Simulation summary

| Crystal | Space group | Theory | Remark | Logarithmic derivative of the magnetic moment with respect to volume | Bulk modulus B [GPa] |
|---|---|---|---|---|---|
| orthorhombic NiV5 | Cmmm | r²SCAN | - | 4.80 | 190 |
| Ni3Pt2Au | P4/mmm | r²SCAN | - | 1.49 | 205 |
| Ba6MgPd | Amm2 | r²SCAN | - | 0.14 | 10.3 |
| Fe5Sn | Cmmm | r²SCAN | - | 0.63 | 146 |
| hexagonal Co3DyB2 | P6/mmm | r²SCAN | 4f moments left out | 3.08 | 209 |
| orthorhombic Al3Mn2V3 | Immm | r²SCAN | - | 1.48 | 109 |
| tetragonal AuIrTi2 | P4/mmm | r²SCAN | - | 1.49 | 185 |
| hexagonal Bi2TiY6 | P-62m | r²SCAN+rVV10 | - | 0.42 | 55.1 |
| Mg2MnNbN4 | P2/m | r²SCAN | - | 0.98 | 182 |
| tetragonal AlPt5Fe4 | P4/mmm | r²SCAN | - | 0.33 | 214 |
| tetragonal PdCoTi2 | P4/mmm | r²SCAN | - | 2.48 | 160 |
| CrMn2Rh9 | P4/mmm | r²SCAN | - | 1.17 | 224 |